Calculated properties

GeSi11 (space group Pmm2), uniaxial strain ε = +1% along [010] / GW (G0W0@PBE) / calculated band gap: 0.90 eV
GaTe, sheet, +2% biaxial strain in its plane / PBE / calculated band gap: 1.42 eV
Li2Pb intermetallic (space group Fm-3m) / revPBE+D3(BJ) / calculated band gap: 0.00 eV
Cd4SSeTe2 (space group Pm), at 0.5 GPa / HSE06 / calculated band gap: 0.71 eV
Cu2Zn3O5 (space group Imm2) / PBE / calculated band gap: 0.00 eV
ZnO (space group F-43m) / GW (G0W0@PBE) / calculated band gap: 1.74 eV; vs measured: band gap 3.27 eV (zinc blende)
ordered GeS0.125Se0.875 (space group Pm), shear strain of +3.6% between the [010] and [100] directions / WC / calculated band gap: 0.62 eV
W2MoS3Se3, 2D form, ΔL/L0 = +2.4% along the in-plane direction orthogonal to a shortest lattice vector, other dimensions clamped / HSE06@PBE / calculated band gap: 2.19 eV
rutile hafnium(IV) oxide / SCAN / calculated band gap: 4.39 eV; vs measured: HfO2 (phase not stated): band gap 5.65 eV (300 K)
hafnium aluminum nitride (Hf4AlN3) (space group P63/mmc) / rSCAN / calculated band gap: 0.00 eV
Al2GaNP2 (space group P3m1) / revPBE+D3(BJ) / calculated band gap: 0.00 eV
TiSiC2 (space group P3m1), +1.5% (0001) biaxial strain / GW (G0W0@PBEsol) / calculated band gap: 1.72 eV